Computed values

As2SeS2 (P21/c), (110) surface, ending in As over Se; r²SCAN+rVV10; surface formation energy 0.27 J/m2
Nb2SrBa3O9 (P63/m), (0001) face, top layer half a plane of Sr, then 3 O; r²SCAN; surface formation energy 0.83 J/m2
Ba2Mn2OSe2F2 (I4/mmm), (101) surface, ending in half a plane of MnO over Ba; r²SCAN; surface formation energy 0.70 J/m2
Gd2Si2O7 (P21/c), (10-1) surface, ending in O over O, O and O; r²SCAN; surface formation energy 0.74 J/m2
PdCuBiS3 (P212121), (001) face, top layer Cu, then 2 S; r²SCAN; surface formation energy 0.32 J/m2
zinc-blende CdS (F-43m), (100) surface, ending in half a plane of Cd over S; r²SCAN; surface formation energy 0.62 J/m2
Al5Co2 (P63/mmc), (0001) face, top layer half a plane of Al, then 3 Al; r²SCAN; surface formation energy 1.59 J/m2
SnSr (Cmcm), (010) face, top layer Sr, then Sn; r²SCAN; surface formation energy 0.39 J/m2
Sr7HfB6O18 (R-3), (11-20) face, top layer O, then half a plane of Sr and Sr; r²SCAN; surface formation energy 0.90 J/m2
ZnGd3O (Pm-3m), (110) face, top layer half a plane of Gd, then GdZnO; r²SCAN; surface formation energy 1.07 J/m2
RhNi4Nb (F-43m), (100) face, top layer half a plane of Rh, then 2 Ni; r²SCAN; surface formation energy 2.66 J/m2
Be12Nb (I4/mmm), (110) face, top layer half a plane of Be, then 2 Be and 2 Be; r²SCAN; surface formation energy 2.55 J/m2
stibnite antimony trisulfide, (101) face, top layer S, then S; r²SCAN+rVV10; surface formation energy 0.29 J/m2
NiCoAsO6 (P-31c), (2-1-12) surface, ending in half a plane of NiO2 over 2 O; r²SCAN; surface formation energy 1.14 J/m2
Ni3Sn2 (Pnma), (101) surface, ending in NiSn over 2 Ni; r²SCAN; surface formation energy 1.47 J/m2
antiperovskite Mn3PdN (Pm-3m), (111) surface, ending in half a plane of N over Mn3Pd; r²SCAN; surface formation energy 1.71 J/m2
RuLaSi2 (P21/m), (001) face, top layer Si, then La; r²SCAN; surface formation energy 1.30 J/m2
perovskite IrSrO3, (100) face, top layer half a plane of Ir2O2, then Sr, 2 O, 2 O, Sr and Ir2O2; r²SCAN; surface formation energy 1.25 J/m2
BiAg5O4 (P21/c), (001) face, top layer Ag, then O; r²SCAN; surface formation energy 0.53 J/m2
SrGe2O5 (P-1), (110) surface, ending in 2 O over O; r²SCAN; surface formation energy 0.50 J/m2
CrTaSi (P-62m), (10-10) face, top layer Ta, then Si; r²SCAN; surface formation energy 3.14 J/m2
chi-Co3W, (10-10) face, top layer 2 Co, then WCo; r²SCAN; surface formation energy 2.71 J/m2
CsEuBr3 (Pnma), (100) surface, ending in 2 Br over Cs; r²SCAN+rVV10; surface formation energy 0.32 J/m2
ZnBa3O4 (R-3c), (10-14) face, top layer Ba, then O; r²SCAN; surface formation energy 0.68 J/m2